Within r²SCAN, Ti7C2O3N2 (space group R-3m) is found to have an average volume per atom of 9.8 Å³/atom.

Within r²SCAN, WTa (space group No. 227) is found to have an average volume per atom of 16.8 Å³/atom.

Within PBE, AlBa2SbO6 (space group No. 225) is found to have a bulk modulus B_0 of 145 GPa.

Within HSE06, Mg3PN (space group No. 167) is found to have a calculated energy gap of 2.39 eV.